Simulation summary

Compound & Space group & Case & Method & Remark & Result \\
\hline
monoclinic HfO$_2$ & P2$_1$/c, #14 & F–In defect pair (F$_\text{O}$–In$_\text{Hf}$), charge +1, spin 1/2, on the O site with 3 Hf at a mean 2.08 Å, about C1 symmetry, nucleus: O with 2 Hf at 2.14 to 2.26 Å and 1 In at 2.20 Å, with the most spin & DD-PBE0 on HSE06 geometries & - & ¹⁷O hyperfine coupling (A$_{xx}$ + A$_{yy}$ + A$_{zz}$)/3 -44.5 MHz; anisotropic ¹⁷O hyperfine coupling constant b (A∥ = a + 2b) -121 MHz; eQV_zz/h at the ¹⁷O nucleus -13.7 MHz; local spin population from Voronoi analysis 0.817 electrons \\
m-ZrO$_2$ & - & Al–Al defect pair (Al$_\text{Zr}$–Al$_\text{Zr}$), charge -1, spin 1/2, about C1 symmetry, nucleus: O with 1 Al at 1.92 Å and 1 Zr at 2.22 Å, with the most spin & DD-PBE0 on HSE06 geometries & this charge is never the stable one & ¹⁷O hyperfine coupling (A$_{xx}$ + A$_{yy}$ + A$_{zz}$)/3 -54.1 MHz; anisotropic ¹⁷O hyperfine coupling constant b (A∥ = a + 2b) -114 MHz; eQV_zz/h at the ¹⁷O nucleus -12.6 MHz; local spin population from Voronoi analysis 0.749 electrons \\
HfZrO$_4$ & Pc, #7 & Sr-for-Hf substitution, polar orthorhombic phase, Hf and Zr in alternate (001) planes, charge -1, spin 1/2, about C1 symmetry, nucleus: O with 1 O at 2.08 Å, 2 Zr at 2.19 to 2.35 Å and 2 Hf at 2.20 to 2.25 Å, 2.08 Å from the atom with the most spin & DFT-HSE06 & this charge is never the stable one & ¹⁷O hyperfine coupling (A$_{xx}$ + A$_{yy}$ + A$_{zz}$)/3 -75.3 MHz; anisotropic ¹⁷O hyperfine coupling constant b (A∥ = a + 2b) -58.7 MHz; eQV_zz/h at the ¹⁷O nucleus -5.44 MHz; asymmetry of the EFG tensor 0.30; local spin population from Voronoi analysis 0.355 electrons; l = 0 projected spin population in the atom's PAW sphere 0.011 electrons \\
alpha-quartz SiO2 & P3221 & S on O's site next to Sn on Si's site, charge +1, spin 1/2, about C1 symmetry, nucleus: O with 2 Si at 1.61 to 1.62 Å, 2.99 Å from the atom with the most spin & PBEsol on HSE06 geometries & - & ¹⁷O hyperfine coupling (A$_{xx}$ + A$_{yy}$ + A$_{zz}$)/3 -5.01 MHz; anisotropic ¹⁷O hyperfine coupling constant b (A∥ = a + 2b) -4.00 MHz; eQV_zz/h at the ¹⁷O nucleus -5.06 MHz; local spin population from Voronoi analysis 0.025 electrons \\
α-Al$_2$O$_3$ & - & Ca–Ge defect pair (Ca$_\text{Al}$–Ge$_\text{Al}$), charge +1, spin 1/2, about C1 symmetry, nucleus: O with 3 Al at 1.86 to 1.94 Å, 1 O at 2.12 Å and 1 Ca at 2.14 Å, 2.12 Å from the atom with the most spin & DFT-HSE06 & - & ¹⁷O hyperfine coupling (A$_{xx}$ + A$_{yy}$ + A$_{zz}$)/3 -70.5 MHz; anisotropic ¹⁷O hyperfine coupling constant b (A∥ = a + 2b) -71.9 MHz; eQV_zz/h at the ¹⁷O nucleus -6.60 MHz; asymmetry of the EFG tensor 0.27; local spin population from Voronoi analysis 0.429 electrons; l = 0 projected spin population in the atom's PAW sphere 0.011 electrons \\
tetragonal SrTiO$_3$ & I4/mcm, #140 & Rh-for-Ti substitution, charge 0, spin 1/2, about C1 symmetry, nucleus: O with 2 Ti at 1.88 to 2.03 Å and 2 Sr at 2.65 to 2.69 Å, 4.25 Å from the atom with the most spin & r2SCAN on HSE06 geometries & some of the distortion may be the host's own; in a test radical the isotropic part was over 25% off the all-electron value & ¹⁷O hyperfine coupling (A$_{xx}$ + A$_{yy}$ + A$_{zz}$)/3 -2.04 MHz; anisotropic ¹⁷O hyperfine coupling constant b (A∥ = a + 2b) -2.09 MHz \\
MgO & - & Ga–H defect pair (Ga$_\text{Mg}$–H$_\text{i}$), charge -1, spin 1/2, about C3v symmetry, nucleus: O with 6 Mg at 2.03 to 2.19 Å and 1 H at 2.09 Å, 3.7 Å from the atom with the most spin & DD-PBE0 on HSE06 geometries & this charge is never the stable one & ¹⁷O hyperfine coupling (A$_{xx}$ + A$_{yy}$ + A$_{zz}$)/3 -22.8 MHz; anisotropic ¹⁷O hyperfine coupling constant b (A∥ = a + 2b) -3.68 MHz; eQV_zz/h at the ¹⁷O nucleus 1.07 MHz; local spin population from Voronoi analysis 0.021 electrons \\
anatase TiO$_2$ & I4$_1$/amd, #141 & Mn-for-Ti substitution, charge -1, spin 2, about D2d symmetry, nucleus: O with 2 Ti at 1.85 to 1.92 Å and 1 Mn at 2.02 Å, 2.02 Å from the atom with the most spin, mean of 4 alike & DD-PBE0 on HSE06 geometries & - & ¹⁷O hyperfine coupling (A$_{xx}$ + A$_{yy}$ + A$_{zz}$)/3 -10.5 MHz; anisotropic ¹⁷O hyperfine coupling constant b (A∥ = a + 2b) -0.63 MHz; eQV_zz/h at the ¹⁷O nucleus -1.48 MHz; local spin population from Voronoi analysis 0.037 electrons \\
argutite (GeO$_2$) & - & Cd-for-Ge substitution, charge -1, spin 1/2, about D2h symmetry, nucleus: O with 2 Ge at 1.79 Å and 1 Cd at 2.11 Å, 2.11 Å from the atom with the most spin, mean of 2 alike & DFT-HSE06 & - & ¹⁷O hyperfine coupling (A$_{xx}$ + A$_{yy}$ + A$_{zz}$)/3 8.39 MHz; anisotropic ¹⁷O hyperfine coupling constant b (A∥ = a + 2b) -0.08 MHz; local spin population from Voronoi analysis -0.005 electrons; l = 0 projected spin population in the atom's PAW sphere -0.001 electrons; integrated p spin density inside the atomic PAW sphere -0.002 electrons \\
h-BN & - & C–O defect pair (C$_\text{N}$–O$_\text{N}$), at the measured lattice, charge +1, spin 1/2, about Cs symmetry, nucleus: O with 3 B at 1.47 to 1.50 Å, part of the defect, 2.54 Å from the atom with the most spin & DD-PBE0 on HSE06 geometries & - & ¹⁷O hyperfine coupling (A$_{xx}$ + A$_{yy}$ + A$_{zz}$)/3 0.34 MHz; anisotropic ¹⁷O hyperfine coupling constant b (A∥ = a + 2b) -1.06 MHz; eQV_zz/h at the ¹⁷O nucleus 5.10 MHz; local spin population from Voronoi analysis 0.006 electrons \\
ZnO & - & Cu–Ga defect pair (Cu$_\text{Zn}$–Ga$_\text{Zn}$), charge +1, spin 1/2, about C1 symmetry, nucleus: O with 4 Zn at 1.97 to 1.98 Å, 4.97 Å from the atom with the most spin & DFT-HSE06 & - & ¹⁷O hyperfine coupling (A$_{xx}$ + A$_{yy}$ + A$_{zz}$)/3 -1.27 MHz; anisotropic ¹⁷O hyperfine coupling constant b (A∥ = a + 2b) -0.57 MHz; eQV_zz/h at the ¹⁷O nucleus -0.44 MHz; asymmetry of the EFG tensor 0.47; local spin population from Voronoi analysis 0.003 electrons; integrated p spin density inside the atomic PAW sphere 0.002 electrons \\
beta-Ga2O3 & C2/m & Li on Ga's site next to Zn on Ga's site, charge 0, spin 1/2, on the Ga site with 4 O at a mean 1.84 Å and the Ga site with 4 O at a mean 1.84 Å, about C1 symmetry, nucleus: O with 2 Ga at 1.85 to 1.96 Å and 1 Zn at 1.94 Å, 2.28 Å from the atom with the most spin & r2SCAN on HSE06 geometries & in a test radical the isotropic part was over 25% off the all-electron value & ¹⁷O hyperfine coupling (A$_{xx}$ + A$_{yy}$ + A$_{zz}$)/3 -90.1 MHz; anisotropic ¹⁷O hyperfine coupling constant b (A∥ = a + 2b) -55.6 MHz \\